Formula, Space group, Functional, Remark, Softest optical mode frequency at q = 0 (negative if unstable) [cm-1]
UAu2Al2, Cmme, PBEsol, not the ground state, 47.89